Task: estimate the r2SCAN result for an In atom (bonded to 5 O; 2.89 Å from the defect) at interstitial H (charge -1; as H on metal; nearest metals Zn at 1.7 Å, In at 2.1 Å, Zn at 2.9 Å, In at 2.9 Å and Ga at 3.3 Å) in low-density amorphous InGaZnO$_{4}$ (4.75 g/cm³) (remark: such values missed their lab check, which had only other elements; a learned potential made the glass; usually not the lowest form at this charge).
Answer: ¹¹⁵In quadrupolar coupling constant C_Q -277 MHz and quadrupolar asymmetry 0.28

Q: What does r2SCAN give for an In atom (bonded to 5 O; 3.68 Å from the defect) at interstitial H (charge -1; as H on metal; nearest metals Ga at 1.9 Å, In at 2.0 Å, Zn at 2.5 Å, In at 3.0 Å and In at 3.1 Å) in amorphous In-Ga-Zn oxide (In:Ga:Zn = 2:1:1) (remark: such values missed their lab check, which had only other elements; a learned potential made the glass; usually not the lowest form at this charge)?
A: The ¹¹⁵In quadrupolar coupling constant C_Q is -111 MHz and the quadrupolar asymmetry is 0.49.

Task: estimate the LAK on r2SCAN geometries result for an In atom (bonded to 6 O; 3.35 Å from the defect) at interstitial H (charge +1; as a hydroxyl; nearest metals Zn at 2.4 Å, In at 2.6 Å, Ga at 2.6 Å, In at 2.8 Å and In at 3.1 Å) in amorphous In-Ga-Zn-O (In:Ga:Zn = 5:1:3) (remark: such values missed their lab check, which had only other elements; a learned potential made the glass).
Answer: ¹¹⁵In quadrupolar coupling constant C_Q -177 MHz

Task: estimate the HSE06 on r2SCAN geometries result for an In atom (bonded to 5 O at 2.13 to 2.17 Å) in amorphous form of In$_{2}$O$_{3}$ (defect-free, quenched sample 4) (remark: such values missed their lab check, which had only other elements; a learned potential made the glass).
Answer: ¹¹⁵In quadrupolar coupling constant C_Q 267 MHz

Task: estimate the r2SCAN result for an In atom (bonded to 6 O at 2.06 to 2.30 Å) in In-Ga-O in the amorphous phase (In:Ga at. ratio 3:1) (defect-free, quenched sample 2) (remark: such values missed their lab check, which had only other elements; a learned potential made the glass).
Answer: ¹¹⁵In quadrupolar coupling constant C_Q 204 MHz and quadrupolar asymmetry 0.81

Q: What does r2SCAN with semicore states give for an In atom (bonded to 5 O at 2.07 to 2.21 Å) in amorphous In-Ga-Zn-O (In:Ga:Zn = 3:1:2) (defect-free, quenched sample 1) (remark: such values missed their lab check, which had only other elements; a learned potential made the glass)?
A: The ¹¹⁵In quadrupolar coupling constant C_Q is -141 MHz.

Q: What does LAK on r2SCAN geometries give for an In atom (with a share of the trapped electrons; neighbours O at 2.15, 2.16, 2.30, 2.37 and 2.48 Å; nearest metal In at 2.82 Å; 2.36 Å from the defect) at interstitial H (charge -1; as a hydroxyl; nearest metals In at 2.4 Å, Zn at 2.5 Å, In at 2.5 Å, In at 2.8 Å and In at 2.9 Å) in amorphous In-Ga-Zn oxide (In:Ga:Zn = 4:1:1) (remark: such values missed their lab check, which had only other elements; a learned potential made the glass; metals trap two of the electrons, and in HSE06 such forms are almost never as stable as charge +1; includes a lasting rearrangement of the glass)?
A: The ¹¹⁵In quadrupolar coupling constant C_Q is -283 MHz and the quadrupolar asymmetry is 0.70.

Q: What does r2SCAN give for an In atom (bonded to 5 O; 3.15 Å from the defect) at an O vacancy holding one H (charge +1; as H on metal; the missing O was bonded to 2 In and 1 Ga; nearest metals Ga at 1.6 Å, In at 2.1 Å, In at 2.9 Å, In at 3.1 Å and Ga at 3.2 Å) in amorphous In-Ga-Zn-O (In:Ga:Zn = 4:2:3) (remark: such values missed their lab check, which had only other elements; a learned potential made the glass)?
A: The ¹¹⁵In quadrupolar coupling constant C_Q is 200 MHz and the quadrupolar asymmetry is 0.14.

Q: What does LAK on r2SCAN geometries give for an In atom (bonded to 6 O; 3.60 Å from the defect) at an O vacancy (charge 0; the missing O was bonded to 1 In and 2 Ga; nearest metals Ga at 1.6 Å, In at 1.6 Å, Ga at 2.7 Å, Ga at 3.0 Å and In at 3.2 Å) in In-Ga-O in the amorphous phase (In:Ga at. ratio 1:1) (remark: such values missed their lab check, which had only other elements; a learned potential made the glass)?
A: The ¹¹⁵In quadrupolar coupling constant C_Q is -258 MHz.

Task: estimate the r2SCAN result for an In atom (bonded to 5 O; 2.85 Å from the defect) at interstitial H (charge -1; as a hydroxyl; nearest metals In at 2.5 Å, In at 2.6 Å, Zn at 2.6 Å, Zn at 2.8 Å and In at 2.9 Å) in amorphous In-Ga-Zn oxide (In:Ga:Zn = 1:1:2) (remark: such values missed their lab check, which had only other elements; a learned potential made the glass; metals trap two of the electrons, and in HSE06 such forms are almost never as stable as charge +1).
Answer: ¹¹⁵In quadrupolar coupling constant C_Q -341 MHz and quadrupolar asymmetry 0.80

Q: What does HSE06 on r2SCAN geometries give for an In atom (bonded to 6 O; 2.53 Å from the defect) at interstitial H (charge -1; as a hydroxyl; nearest metals Zn at 2.4 Å, In at 2.5 Å, Zn at 2.7 Å, Zn at 2.7 Å and In at 2.9 Å) in amorphous In-Ga-Zn-O (In:Ga:Zn = 2:1:2) (remark: such values missed their lab check, which had only other elements; a learned potential made the glass; metals trap two of the electrons, and in HSE06 such forms are almost never as stable as charge +1; includes a lasting rearrangement of the glass)?
A: The ¹¹⁵In quadrupolar coupling constant C_Q is -247 MHz.

Q: What does LAK on r2SCAN geometries give for an In atom (bonded to 6 O; 3.27 Å from the defect) at interstitial H (charge +1; as a hydroxyl; nearest metals In at 2.6 Å, In at 2.7 Å, In at 2.7 Å, Ga at 2.9 Å and In at 3.0 Å) in amorphous In-Ga-Zn-O (In:Ga:Zn = 10:1:1) (remark: such values missed their lab check, which had only other elements; a learned potential made the glass)?
A: The ¹¹⁵In quadrupolar coupling constant C_Q is 224 MHz.